low quartz (SiO<sub>2</sub>), complex of Si-site Al and a Li interstitial defect (Al<sub>Si</sub>–Li<sub>i</sub>), charge 0, atom: Li with 4 O at 1.91 to 2.00 Å, 1 Al at 2.60 Å and 1 Si at 2.61 Å, part of the defect | PBEsol ΔSCF on r2SCAN geometries (remark: such values missed their lab check, which had only other elements) | Li 1s core-level shift with respect to the lithium interstitial in the +1 charge state: -1.46 eV
beta-Ga2O3 (C2/m), S on O's site next to interstitial Li, charge +1, on the O site with 3 Ga at 1.84 to 1.94 Å, atom: Li with 4 O at 1.77 to 2.18 Å and 3 Ga at 2.29 to 2.61 Å, part of the defect | HSE06 ΔSCF on r2SCAN geometries (remark: such values missed their lab check, which had only other elements) | Li 1s core-level shift with respect to Li_Ga in the -2 charge state: 2.17 eV